Simulation summary

At the DFT-PBE level, Al₆VTi (P4/mmm, tetragonal) shows a rigidity modulus of 95 GPa and an E-modulus of 223 GPa.
According to r2SCAN+U+rVV10, NiLaO₃ (R3̄c, rhombohedral) has an E_form of -2.49 eV per atom.